Computed values

Q: What does DD-PBE0 on HSE06 geometries give for the vacancy-carbon pair (Va_Si–C_Si) in silicon-I (charge -1, spin 1/2, about Cs symmetry, nucleus: Si with 3 Si at 2.37 to 2.49 Å, 3.66 Å from the atom with the most spin, mean of 2 alike)?
A: The atomic spin population (Voronoi partitioning) is 0.027 electrons.